Calculations on an isolated sheet of WSeS [C2/m, No. 12] (1 layer) with PBE+D3(BJ) yield an EA of 3.52 eV.
Calculations on zinc-blende Si0.5Ge0.5(110) surface [F-43m, No. 216] (17.8 Å film, hydrogen-capped) with r²SCANh yield an EA of 3.30 eV.
With LAK, we obtain for SnSi2Ge3(100) surface [Pmn21, No. 31] (8.1 Å film, hydrogen-capped) an EA of 3.08 eV.
Calculations on a selenium dopant on a chlorine site in a sheet of CrOCl (25% Se) with r²SCAN (remark: doubtful) yield an EA of 5.45 eV.
In the lab, HfO2 (phase not stated) shows an electron affinity of 2.5 eV. Calculations on rutile HfO2(001) surface (4.8 Å film) with GGA-PBEsol yield an EA of 2.19 eV.
Calculations on ordered CdS0.5Se0.5(11-20) surface [R3m, No. 160] (6.3 Å film) with AM05 yield an EA of 3.93 eV.
With DFT-LDA, we obtain for a sheet of MoSSe [P-3m1] (2 layers) an EA of 4.86 eV.
Calculations on rutile GeO2(001) surface (5.8 Å film) with GGA-PBEsol yield an EA of 5.93 eV.
Calculations on TlSe-type InTlTe2(101) surface (10.8 Å film) with optB88-vdW (remark: doubtful: the cells may differ in a second way, such as a distortion that only some of them made, so their differences needn't come from the stated change) yield an EA of 4.11 eV.
Calculations on neutral antisite arsenic on the selenium sublattice (site 1 of 2) in a sheet of As2Se3 (30-atom cell) with GGA-PBEsol yield an EA of 4.80 eV.
Calculations on a (110)-cut slab of InP (about 8 Å thick) with r²SCAN yield an EA of 3.94 eV.
Experiment gives CdTe (zinc blende, F-43m) an electron affinity of 4.28 eV (300 K). Calculations on the (10-10) surface of wurtzite CdTe [P63mc] (7.9 Å film) with HSE06@PBE yield an EA of 3.58 eV.
In the lab, WO3 (P21/c) shows an electron affinity of 6.4 eV. With GGA-PBEsol, we obtain for tetragonal WO3(100) surface [P4/ncc, No. 130] (13.2 Å film) an EA of 7.50 eV.
With GGA-PBEsol, we obtain for an isolated sheet of ZrSeS (remark: doubtful) an EA of 5.18 eV.
Calculations on an isolated sheet of ZrSnS4 [P2/m, No. 10] (2 layers) with r²SCAN+rVV10 yield an EA of 6.38 eV.
Calculations on zinc-blende MgSe(110) surface [F-43m, No. 216] (8.4 Å film) with HSE06@PBE yield an EA of 3.15 eV.
With PBEsol0, we obtain for an isolated sheet of GeSSe [P3m1, No. 156] (4 layers) (remark: doubtful: the step to a band edge, which was taken from another method's bands, may not hold here) an EA of 6.18 eV.
With HSE06@PBE, we obtain for In2GaP3(010) surface [Imm2, No. 44] (18.2 Å film) an EA of 3.75 eV.
Experiment gives SnO2 (P42/mnm) an electron affinity of 4.8 eV. With PBE+D3, we obtain for SnO2(010) surface [Pbca, No. 61] (4.8 Å film) an EA of 5.98 eV.
Calculations on GaAl2Sb2As(100) surface [Imm2, No. 44] (4.3 Å film) with HSE06@PBE yield an EA of 3.41 eV.
Calculations on Si(110) surface (7.7 Å film, hydrogen-capped) with GGA-PBE yield an EA of 3.55 eV.
As measured, SiO2 (amorphous) has an electron affinity of 0.9 eV (300 K, approximate). With GGA-PBE, we obtain for the (110) facet of stishovite (SiO2) [P42/mnm, No. 136] (6.0 Å film) an EA of 4.00 eV.
Calculations on an isolated sheet of LaOBiS2 [P4/nmm, No. 129] (2 layers) with r²SCAN+D3(BJ) yield an EA of 4.44 eV.
With r²SCAN, we obtain for the (100) surface of SrCaTi2O6 [I-42m] (8.2 Å film) an EA of 3.59 eV.